Calculated properties

1. SrAgGa (P-6m2, no. 187): r²SCAN imaginary part of the dielectric constant due to interband transitions at 3 eV 4.5, imaginary part of the dielectric constant due to interband transitions at 5 eV 4.5